DFT results

1. Pd2Ge in P63/mmc, at 7.5 GPa: GGA-PBE average volume per atom 14.7 Å³/atom
2. intermetallic Pt3Fe in C2/m: WC (remark: not the ground state) computed E_gap 0.00 eV